Calculated properties

crystal & case & functional & remark & relative weight of the specified vibration in the band [%] \\
\hline
α-cristobalite SiO$_{2}$(101) slab bearing 4.9 single silanols (≡Si-OH) per square nanometer of surface & band of the skeletal bend at C bonded to three C and Ru (mixed with the skeletal bend at Ru bonded to five C and two O; the 4th highest in wavenumber of 4 such; one mode per cell) at the reacting site after the step O-H* + Ru(EtCp)(dmpd) → O-Ru(dmpd)* + EtCpH (dmpd = 2,4-dimethylpentadienyl), supercell cross-section 1.6 nm² & r2SCAN+rVV10 & the product may have lower forms & 52 \\